{"formula": "SrYPt2", "sg": "P4/mmm", "xc": "r2SCAN", "unscreened Drude plasma energy [eV]": 5.51, "unscreened plasma energy (minimum over polarisation directions) [eV]": 5.27, "lowest bulk plasmon energy [eV]": 10.89, "−Re(ε)/Im(ε) at a wavelength of 633 nm": 0.16, "solar absorptance of an opaque sample [%]": 43, "daylight transmittance of a 10 nm film [%]": 30}
{"formula": "Y3PdCd3Ge2", "sg": "P-62m", "xc": "r2SCAN", "unscreened Drude plasma energy [eV]": 2.64, "unscreened plasma energy (minimum over polarisation directions) [eV]": 2.10, "lowest bulk plasmon energy [eV]": 12.42, "solar absorptance of an opaque sample [%]": 50, "daylight transmittance of a 10 nm film [%]": 26, "hyperbolic window width [eV]": 0.09}
{"formula": "Pt₂NiCo", "sg": "P4/mmm", "xc": "r2SCAN", "unscreened Drude plasma energy [eV]": 6.57, "unscreened plasma energy (minimum over polarisation directions) [eV]": 6.12, "−Re(ε)/Im(ε) at a wavelength of 633 nm": 0.21, "solar absorptance of an opaque sample [%]": 32, "daylight transmittance of a 10 nm film [%]": 15, "hyperbolic window width [eV]": 0.00}
{"formula": "Y₃SeS₂", "sg": "Immm", "xc": "r2SCAN", "unscreened Drude plasma energy [eV]": 5.75, "unscreened plasma energy (minimum over polarisation directions) [eV]": 4.51, "lowest bulk plasmon energy [eV]": 2.86, "width Δ(ħω) of the transparency band above the plasmon [eV]": 0.00, "−Re(ε)/Im(ε) at a wavelength of 633 nm": 3.2, "solar absorptance of an opaque sample [%]": 25}
{"formula": "pyrochlore Pb₂Sb₂O₇", "xc": "r2SCAN", "unscreened Drude plasma energy [eV]": 1.68, "lowest bulk plasmon energy [eV]": 13.67, "interband absorption onset energy [eV]": 0.58, "solar absorptance of an opaque sample [%]": 85, "daylight transmittance of a 10 nm film [%]": 87, "interband ε_2 averaged over 800–2500 nm": 1.0}
{"formula": "SnSc₂P", "sg": "R-3m", "xc": "r2SCAN", "unscreened Drude plasma energy [eV]": 3.63, "unscreened plasma energy (minimum over polarisation directions) [eV]": 2.28, "lowest bulk plasmon energy [eV]": 15.86, "solar absorptance of an opaque sample [%]": 47, "daylight transmittance of a 10 nm film [%]": 31, "hyperbolic window width [eV]": 0.00}
{"formula": "Al₃Au₄Ca", "sg": "P4/mmm", "xc": "r2SCAN", "unscreened Drude plasma energy [eV]": 6.18, "unscreened plasma energy (minimum over polarisation directions) [eV]": 3.89, "lowest bulk plasmon energy [eV]": 10.38, "−Re(ε)/Im(ε) at a wavelength of 633 nm": 1.1, "solar absorptance of an opaque sample [%]": 23, "daylight transmittance of a 10 nm film [%]": 26}
{"formula": "IrNi₄Fe", "sg": "Cmmm", "xc": "r2SCAN", "unscreened Drude plasma energy [eV]": 4.88, "unscreened plasma energy (minimum over polarisation directions) [eV]": 4.56, "−Re(ε)/Im(ε) at a wavelength of 633 nm": 0.38, "solar absorptance of an opaque sample [%]": 30, "daylight transmittance of a 10 nm film [%]": 16, "hyperbolic window width [eV]": 0.00}
{"formula": "In₃RhMg₃", "sg": "P6₃/mmc", "xc": "r2SCAN", "unscreened Drude plasma energy [eV]": 5.07, "unscreened plasma energy (minimum over polarisation directions) [eV]": 4.68, "lowest bulk plasmon energy [eV]": 12.05, "−Re(ε)/Im(ε) at a wavelength of 633 nm": 0.49, "solar absorptance of an opaque sample [%]": 30, "daylight transmittance of a 10 nm film [%]": 19}
{"formula": "Sn₂ZnCuBa₂", "sg": "P-6m2", "xc": "r2SCAN", "unscreened Drude plasma energy [eV]": 3.05, "unscreened plasma energy (minimum over polarisation directions) [eV]": 0.35, "lowest bulk plasmon energy [eV]": 2.39, "width Δ(ħω) of the transparency band above the plasmon [eV]": 0.00, "−Re(ε)/Im(ε) at a wavelength of 633 nm": 0.43, "solar absorptance of an opaque sample [%]": 52}
{"formula": "ZnMgYLa", "sg": "P4mm", "xc": "r2SCAN", "unscreened Drude plasma energy [eV]": 2.77, "unscreened plasma energy (minimum over polarisation directions) [eV]": 2.55, "lowest bulk plasmon energy [eV]": 11.32, "−Re(ε)/Im(ε) at a wavelength of 633 nm": 0.34, "solar absorptance of an opaque sample [%]": 39, "daylight transmittance of a 10 nm film [%]": 27}
{"formula": "Zr4C3Sb", "sg": "P63/mmc", "xc": "r2SCAN", "unscreened Drude plasma energy [eV]": 4.17, "unscreened plasma energy (minimum over polarisation directions) [eV]": 2.87, "lowest bulk plasmon energy [eV]": 19.43, "−Re(ε)/Im(ε) at a wavelength of 633 nm": 0.19, "solar absorptance of an opaque sample [%]": 44, "daylight transmittance of a 10 nm film [%]": 32}